First-principles data

| formula | system | theory | remark | ⟨ε_∞⟩ |
|---|---|---|---|---|
| polar orthorhombic (Pca21) Hf0.5Zr0.5O2 with Se on 6.25% of the anion sites | stress-free, one quasi-random Hf16Zr16O60Se4 cell | hybrid DFT (HSE06) | not checked against measurements | 5.11 |
| Pca2₁ HfO2 with Ba on 3.12% and Mo on 3.12% of the cation sites | zero pressure, one Hf30BaMoO64 SQS | DFT (PBEsol) | not checked against measurements | 5.30 |
| monoclinic P21/c Hf0.75Zr0.25O2 doped with 6.25% Ge on the cation sites | zero pressure, one Hf23Zr7Ge2O64 SQS | DFT (r2SCAN) | not checked against measurements | 4.59 |
| HfO2 with the monoclinic P21/c structure and dual cation substitution by Sr (6.25%) and Mo (6.25%) | zero pressure, one Hf28Sr2Mo2O64 SQS | DFT (r2SCAN) | not checked against measurements | 4.76 |
| monoclinic HfO2 (P21/c) in which lanthanum takes 6.25% of the metal sites by successively filling neighboring metal planes normal to the polar phase's c axis and is compensated by vacancies at 1.56% of the oxygen positions | Hf30La2O63 cell at its equilibrium lattice parameters | DFT (PBEsol) | not checked against measurements | 4.94 |
| lanthanum and phosphorus co-doped tetragonal-phase Hf0.5Zr0.5O2 (P42/nmc), at 3.12% and 3.12% of cation sites, respectively | zero pressure, one Hf15Zr15LaPO64 SQS | r2SCAN+rVV10 | not checked against measurements; the tetragonal cell is distorted, and is tetragonal only on average | 4.84 |
| silicon and titanium co-doped tetragonal-phase HfO2 (P42/nmc), at 6.25% and 6.25% of cation sites, respectively | zero pressure, one Hf28Si2Ti2O64 SQS | r2SCAN+rVV10 | not checked against measurements; the tetragonal cell is distorted, and is tetragonal only on average; the cell is held, and may deform if free | 4.76 |
| Hf0.25Zr0.75O2:Sc (12.5 cat%) in the monoclinic P21/c phase with compensating V_O on 3.12% of sites | zero pressure, one Zr21Hf7Sc4O62 SQS | DFT (PBEsol) | not checked against measurements | 5.09 |
| monoclinic P21/c Hf0.25Zr0.75O2 doped with 6.25% Si on the cation sites | zero pressure, one Zr23Hf7Si2O64 SQS | r2SCAN+rVV10 | not checked against measurements | 4.68 |
| polar orthorhombic ZrO2 (space group Pca2_1) with 3.12% of the cations replaced by Y and 1.56% of the anions replaced by H | zero pressure, one Zr31YO63H SQS | hybrid DFT (HSE06) | not checked against measurements | 4.67 |
| zinc and tungsten co-doped tetragonal-phase ZrO2 (P42/nmc), at 6.25% and 6.25% of cation sites, respectively | zero pressure, one Zr28Zn2W2O64 SQS | DFT (LDA) | not checked against measurements | 5.63 |
| polar orthorhombic Hf0.5Zr0.5O2 (space group Pca2_1) with 6.25% of the cations replaced by Al and 3.12% of the anions replaced by F | zero pressure, one Hf15Zr15Al2O62F2 SQS | DFT (LDA) | not checked against measurements | 5.15 |
| tetragonal (P42/nmc) ZrO2 with Gd on 12.5% of the cation sites and compensating vacancies on 3.12% of the O sites | clamped to the polar phase's (001) plane at +2% biaxial strain, in its own lowest orientation, one quasi-random Zr28Gd4O62 cell | DFT (PBEsol) | not checked against measurements; the tetragonal cell is distorted, and is tetragonal only on average | 5.09 |
| polar orthorhombic (Pca21) Hf0.5Zr0.5O2 with Ba on 3.12% of the cation sites and Ta on 6.25% of the cation sites | stress-free, one quasi-random Zr15Hf14Ta2BaO64 cell | r2SCAN+rVV10 | not checked against measurements | 4.95 |
| Pca2₁ HfO2 with Sc on 9.38% and V on 9.38% of the cation sites | zero pressure, one Hf26Sc3V3O64 SQS | DFT (PBEsol) | not checked against measurements | 5.55 |